Compound, Symmetry, Case, Theory, Remark, Result, experimental value
MoGe2, Pnma, "W substituting for Mo, 25% W", rSCAN, -, density of states within about 0.4 eV of the Fermi energy 0.121 states/eV per atom, -
hexagonal WSi2, "P6_222, #180", "substitutional N impurity at the Si site (NSi), N doping level: 5.56%", r²SCAN, -, lattice constant a 4.618 angstrom; lattice constant c 6.503 angstrom; average distance from the dopant site to its 10 nearest neighbors 2.603 angstrom; ΔV/V (per-atom volumes) 0.210 %, -
orthorhombic Ba2Si3Ge, "Imm2, #44", -, PBE+D3, -, density of states within about 0.2 eV of the Fermi energy 0.303 states/eV per atom, -
rhombohedral B2NP, "R3m, #160", "(11-20) face, 5.8 Å thin film", HSE06, -, electron affinity χ 3.9 eV, -
monoclinic HfTaSe2Te2, "Pm, #6", "atomically thin sheet, 1 ML", rVV10, doubtful, work function Φ 4.7 eV, -
GeSi5, P3m1, "neutral Ge interstitial, 36-atom cell, Ge-rich", PBEsol, doubtful: it includes the strain energy of another functional's geometry, defect formation energy 2.6 eV, -
PtBiTe, P213, "neutral Te-on-Pt antisite, 24-atom cell, from the pure elements", PET-OMAD-S (machine-learned potential), -, defect formation energy 2.2 eV, -
triclinic In2Al3SbAs4, "P1, #1", "neutral Sb on the Al site (SbAl) (site 1 of 3), supercell size: 30 atoms", PBE, -, theoretical maximum gap around the Fermi energy 0.273 eV, -
Ga3Al3As5Sb, P3m1, -, PBE, -, lattice constant a 4.113 angstrom; lattice constant c 20.34 angstrom, -
BiSb3SeTe5, Cm, "(010) surface, 4.3 Å film", PBE, -, electron affinity χ 3.5 eV, -
rutile GeO2, -, "neutral vacant Ge site (VGe), 24-site supercell, μ_Ge at the Ge-rich limit", r²SCAN, -, defect formation energy 12.3 eV, -
TlInS2-III, -, "(11-20) face, 3.8 Å thin film", PBEsol, -, electron affinity χ 3.7 eV, -
monoclinic YScTa2O8, "P2, #3", -, PBE, doubtful, average electron effective mass 2.06 m0, -
Cd3HgSeS3, Pm, -, PBE+D3(BJ), doubtful: it includes the strain energy of another functional's geometry, enthalpy of formation -0.5 eV/atom, -
rhombohedral Rb2SBr3I3, "R3m, #160", -, PW91, -, harmonic average of the effective mass of holes over crystal directions 0.846 m0, -
TiO2(B), -, "(110) face, 7.2 Å thin film", MACE-MPA-0 (machine-learned potential), -, surface formation energy 0.5 J/m², "TiO2 (rutile, P42/mnm): mean surface energy = 2.2 J/m² (calorimetry)"
HfSTe, -, "neutral vacant Hf site (VHf) in a sheet, +2.4% in-plane biaxial strain, 36-atom supercell, referenced to the pure elements", PW91, doubtful: it includes the strain energy of another functional's geometry, defect formation energy 4.2 eV, -
delta′-NbN, -, "(10-10) face, 12.8 Å thin film", PBEsol, -, surface formation energy 2.6 J/m², -
trigonal Ba3Sr2Ta2Nb2O15, "P3m1, #156", "neutral Nb self-interstitial (Nb_i), supercell size: 24 atoms", PBE, doubtful, cell spin magnetic moment 1.085 μ_B; largest local magnetic moment (spin contribution) 0.291 μ_B, -
full-Heusler TiCo2Sn, -, "(110) face, 6.4 Å thin film", LDA, -, work function Φ 4.6 eV, -
BiSbS2Te, -, atomically thin sheet, PBEsol, -, electron affinity χ 4.9 eV, -
orthorhombic LaAlO3, "Imma, #74", "neutral vacant O site (VO) (site 2 of 2), supercell size: 40 atoms", HSE06@PBE, -, theoretical maximum gap around the Fermi energy 3.171 eV; theoretical gap between the highest occupied and lowest unoccupied levels 2.332 eV, undoped LaAlO3 (phase not stated): band gap = 5.8 eV
beta-TaNO, -, "(010) face, 5.1 Å thin film", PBE, -, surface formation energy 2.9 J/m², -
monoclinic HfPtS2Se2, "Pm, #6", -, HSE06@PBE, -, theoretical lowest direct band-gap energy E_dir 1.384 eV, -